Computed values

A neutral C monovacancy (v_C) in V3Ti2C4 in C2/m (μ_C at the C-rich limit) was studied in DFT (r2SCAN), where its formation energy E_f equals 1.11 eV.
Within hybrid DFT (HSE06), FeMo7S16 in P-6m2 is found to have a computed band gap Eg of 0.00 eV.
Within r²SCAN+rVV10, TaBSe in R-3m is found to have an E_f of -0.88 eV atom⁻¹.
Within r²SCAN+rVV10, Sc3YO6 in Ia-3 is found to have an average volume per atom of 12.5 Å^3/atom.